Calculated properties

r2SCAN gives Mn1 O4 Ta1 (I41md) a mass per unit volume of 7.45 g/cc, a formation energy with respect to competing phases of 6 meV/atom and a cohesive energy of 6.43 eV per atom.

r2SCAN predicts that C4 Hf3 Pb2 Zr2 (R-3m) has a mass per unit volume of 10.83 g/cc, a formation energy with respect to competing phases of 47 meV/atom, a cohesive energy of 6.89 eV per atom and a density of states at the Fermi level of 0.27 per eV per atom.

r2SCAN+rVV10 predicts that Cl3 Cs1 Cu2 (Cmcm) has a mass per unit volume of 4.14 g/cc, a formation energy with respect to competing phases of 23 meV/atom and a cohesive energy of 3.37 eV per atom.

r2SCAN+rVV10 predicts that cubic cesium antimonide has a mass per unit volume of 4.61 g/cc, a formation energy with respect to competing phases of 5 meV/atom and a cohesive energy of 1.86 eV per atom. Experimentally, it has a density of 4.4 g/cm³ (cubic).

LDA predicts that simple cubic phosphorus has a mass per unit volume of 3.66 g/cc and a density of states at the Fermi level of 0.31 per eV per atom. When P (yellow (white) phosphorus, I-43m) is measured, the density is 1.82 g/cm³ (293 K).

PBE predicts that tetragonal Na3PS4 (P-421c) has a mass per unit volume of 2.15 g/cc, a formation energy with respect to competing phases of -38 meV/atom and a cohesive energy of 3.26 eV per atom. Measurements on Na3PS4 (cubic, I-43m) find a density of 2.2 g/cm³ (approximate value).

r2SCAN gives Na1 Se4 V2 (Pnnm) a mass per unit volume of 4.75 g/cc, a formation energy with respect to competing phases of 39 meV/atom and a cohesive energy of 3.93 eV per atom.

r2SCAN gives Ge1 Mg4 Mn2 O8 (I4/mmm) a mass per unit volume of 4.35 g/cc, a formation energy with respect to competing phases of 53 meV/atom and a cohesive energy of 5.11 eV per atom.

r2SCAN+rVV10 gives H4 Mn1 O4 (Pc) a mass per unit volume of 3.25 g/cc, a formation energy with respect to competing phases of 74 meV/atom and a cohesive energy of 4.02 eV per atom.

r2SCAN predicts that Cu1 Li2 Si1 (F-43m) has a mass per unit volume of 3.58 g/cc, a formation energy with respect to competing phases of -15 meV/atom, a cohesive energy of 3.21 eV per atom and a density of states at the Fermi level of 0.25 per eV per atom.

r2SCAN+rVV10 predicts that As2 O6 S1 (P21212) has a mass per unit volume of 3.68 g/cc, a formation energy with respect to competing phases of -28 meV/atom and a cohesive energy of 4.25 eV per atom.

PBE gives Ba2 Ni3 Sb4 (C2/c) a mass per unit volume of 6.80 g/cc, a formation energy with respect to competing phases of 22 meV/atom, a cohesive energy of 3.77 eV per atom and a density of states at the Fermi level of 0.61 per eV per atom.

PBE gives Cl1 Cr1 F1 (Pmmn) a mass per unit volume of 2.53 g/cc, a formation energy with respect to competing phases of 163 meV/atom and a cohesive energy of 3.78 eV per atom.

r2SCAN gives CsNb3O6 (P-62m) a mass per unit volume of 4.90 g/cc, a formation energy with respect to competing phases of 78 meV/atom, a cohesive energy of 6.28 eV per atom and a density of states at the Fermi level of 0.62 per eV per atom.

rVV10 predicts that Cs4 F6 Sn1 (Cm) has a mass per unit volume of 4.66 g/cc.

r2SCAN gives Sc2FeAlSi (Imm2) a mass per unit volume of 3.83 g/cc, a cohesive energy of 4.63 eV per atom and a density of states at the Fermi level of 0.57 per eV per atom.

PBE predicts that As1 Cr3 (Pm-3n) has a mass per unit volume of 8.02 g/cc, a formation energy with respect to competing phases of 36 meV/atom, a cohesive energy of 3.90 eV per atom and a density of states at the Fermi level of 0.81 per eV per atom.

PBE gives WNiP2 (P63/mmc) a mass per unit volume of 9.26 g/cc, a formation energy with respect to competing phases of -37 meV/atom, a cohesive energy of 5.51 eV per atom and a density of states at the Fermi level of 0.27 per eV per atom.

r2SCAN gives Ni1 Si1 V1 (Pnma) (spin-restricted) a mass per unit volume of 6.38 g/cc, a cohesive energy of 5.27 eV per atom and a density of states at the Fermi level of 0.815 per eV per atom.

r2SCAN+U+rVV10 gives Cl3 Cr1 Tl1 (Cc) a mass per unit volume of 4.87 g/cc and a formation energy with respect to competing phases of -11 meV/atom.

r2SCAN+rVV10 gives LiPbBr3 (Pnma) a mass per unit volume of 5.72 g/cc, a formation energy with respect to competing phases of -3 meV/atom and a cohesive energy of 3.16 eV per atom.

r2SCAN predicts that AgInSiTe4 (I-4) has a mass per unit volume of 5.30 g/cc, a formation energy with respect to competing phases of 4 meV/atom and a cohesive energy of 2.97 eV per atom.

PBE predicts that B1 lutetium monosulfide has a mass per unit volume of 8.81 g/cc, a cohesive energy of 5.43 eV per atom and a density of states at the Fermi level of 0.43 per eV per atom.

r2SCAN+rVV10 predicts that Pr2 Sb4 Tl1 (P-4m2) has a mass per unit volume of 7.47 g/cc and a density of states at the Fermi level of 0.373 per eV per atom.